DFT results

NaPd6Pb [Fm-3m, #225] by PBE -> calculated band gap 0.0 eV
LiMn2O3(OH)3 [Cm, #8] by r2SCAN -> average volume per atom 8 Å³ per atom
USn3 [Pm-3m, #221] by PBE -> mass per unit volume 9.88 g/cm^3, energy above the convex hull of competing phases -34 meV/atom, cohesive energy 4.10 eV per atom, DOS(E_F) 1.56 per eV per atom [experiment: density 9.95 g/cm³ (L12)]
Rb3Au2I5 [C2/m, #12] by PBE -> calculated minimum vertical gap between the valence and conduction bands 3.09 eV